{"compound": "bixbyite yttrium oxide", "system": "H at an interstitial site, charge 0, spin 1/2, about C3 symmetry, nucleus: Y with 6 O at 2.25 to 2.32 Å, 4.14 Å from the atom with the most spin, mean of 3 alike", "method": "HSE06 hybrid DFT", "remark": "this charge is never the stable one; the isotropic part lacks core polarization", "isotropic ⁸⁹Y hyperfine coupling a [MHz]": -0.18, "axial ⁸⁹Y hyperfine coupling b (A∥ = a + 2b) [MHz]": -0.17}